| Crystal | Case | Method | Remark | Result |
|---|---|---|---|---|
| Si-O bond breaking in Si(C$_{2}$H$_{5}$)(CH$_{3}$)$_{2}$-OSiH$_{3}$ by water attack in aqueous solution, as a cluster model of a silylated oxide or low-k film | 3 additional explicit water molecules, pure water, direct pathway without an adduct | ωB97M-V/SMD//B3LYP-D4 | this method missed its lab check | Gibbs free energy of activation ΔG‡ at 25 °C for the greatest climb from the reactants or any previously reached minimum 136.1 kJ/mol; decadic logarithm of the Eyring–Polanyi rate per bond in s⁻¹ at 25 °C in neat water -11.0 |
| Si-O scission by HOAc (aqueous, SiO$_{2}$ modeled as the cluster SiF$_{3}$-OSiH$_{3}$) | 3 additional explicit water molecules, 1 M etchant, associative mechanism | ωB97M-V/SMD//B3LYP-D4 | this method missed its lab check | Gibbs free energy of activation ΔG‡ at 25 °C for the greatest climb from the reactants or any previously reached minimum 50.1 kJ/mol; per-bond log10 TST rate (rate in s⁻¹) for 1 M etchant at T = 25 °C 4.0; base-10 logarithm of the second-order rate constant per bond in L/(mol·s) from the Eyring equation at 25 °C and infinite dilution 4.0 |
| aqueous-phase HCl attack cleaving the Ti–N linkage of the Ti(OH)$_{3}$-NHTi(OH)$_{3}$ cluster representing an oxidized titanium nitride surface | with 3 extra waters treated explicitly, 1 mol L⁻¹ preassembled etchant, metal first coordinates the incoming group | PBE0-D3(BJ)/SMD//B3LYP-D4 | this method missed its lab check; rough, as its top isn't a saddle; the metal has fewer neighbors than in many solids, so may react far more easily than its film; the metal may hold too few waters; ωB97M-V's barriers on metals are below measured ones; forms with a further bridge, which can be much lower, were left out | Gibbs free energy of activation ΔG‡ at 25 °C for the greatest climb from the reactants or any previously reached minimum 19.6 kJ/mol; decadic logarithm of the Eyring–Polanyi rate per bond in s⁻¹ at 25 °C with the pre-formed etchant complex at 1 mol dm⁻³ 9.4 |
| HF-induced splitting of MoO$_{2}$(OH)-OMoO$_{2}$OH (MoO$_{3}$ model cluster) at its Mo–O bond with H$_{3}$O⁺ as co-reactant under aqueous conditions | with 3 extra waters treated explicitly, 1 mol L⁻¹ preassembled etchant, metal first coordinates the incoming group | PBE0-D3(BJ)/SMD//B3LYP-D4 | this method missed its lab check; rough, as its top isn't a saddle; the metal has fewer neighbors than in many solids, so may react far more easily than its film; the metal may hold too few waters; ωB97M-V's barriers on metals are below measured ones; forms with a further bridge, which can be much lower, were left out | Gibbs free energy of activation ΔG‡ at 25 °C for the greatest climb from the reactants or any previously reached minimum 43.4 kJ/mol; decadic logarithm of the Eyring–Polanyi rate per bond in s⁻¹ at 25 °C with the pre-formed etchant complex at 1 mol dm⁻³ 5.2 |
| Si–C bond cleavage by aqueous F⁻ in the low-k organosilicate cluster model Si(OH)$_{3}$-CH$_{3}$ | no added explicit waters, c(etchant) = 1 mol dm⁻³, via an associative pathway | ωB97M-V/C-PCM//B3LYP-D4 | this method missed its lab check; B3LYP-D4 and ωB97M-V disagree, so the saddle may be misplaced; with so few waters the barrier may be far off | Gibbs free energy of activation ΔG‡ at 25 °C for the greatest climb from the reactants or any previously reached minimum 112.9 kJ/mol; per-bond log10 TST rate (rate in s⁻¹) for 1 M etchant at T = 25 °C -7.0 |
| acid hydrolysis of the Si–Si bond in the silicon cluster model SiF$_{3}$-SiH$_{3}$ by H$_{3}$O⁺ in aqueous solution | 3 additional explicit water molecules, 1 M etchant, associative mechanism | DLPNO-CCSD(T)/CBS//B3LYP-D4 plus ωB97M-V/SMD solvation | this method missed its lab check; probably too high, as the hydronium must stay beside the bond | Gibbs free energy of activation ΔG‡ at 25 °C for the greatest climb from the reactants or any previously reached minimum 185.0 kJ/mol; per-bond log10 TST rate (rate in s⁻¹) for 1 M etchant at T = 25 °C -19.6 |
| Si–O bond cleavage by aqueous F⁻ in the low-k organosilicate cluster model Si(CH$_{3}$)(OH)$_{2}$-OSiH$_{3}$ | 6 additional explicit water molecules, 1 M etchant, associative mechanism | LC-ωPBE-D3(BJ)/SMD//B3LYP-D4 | this method missed its lab check | Gibbs free energy of activation ΔG‡ at 25 °C for the greatest climb from the reactants or any previously reached minimum 65.8 kJ/mol; per-bond log10 TST rate (rate in s⁻¹) for 1 M etchant at T = 25 °C 1.3 |
| wet-chemical step in which aqueous OH⁻ breaks the Si-Br bond on post-halogen-etch silicon (modeled as the cluster Si(SiH$_{3}$)$_{3}$-Br) | 4 more waters included explicitly, 1 mol dm⁻³ etchant, proceeds directly with no adduct | r2SCAN-D4/SMD//B3LYP-D4 | this method missed its lab check; rough, as its top isn't a saddle | Gibbs free energy of activation ΔG‡ at 25 °C for the greatest climb from the reactants or any previously reached minimum 32.2 kJ/mol; per-bond log10 TST rate (rate in s⁻¹) for 1 M etchant at T = 25 °C 7.2 |